Calculated properties

| Formula | Space group | Functional | Cell volume per atom [Å3/atom] |
|---|---|---|---|
| NiAg2CuO4 | P2/m | CHGNet 0.3.0 (machine-learned potential) | 12.3 |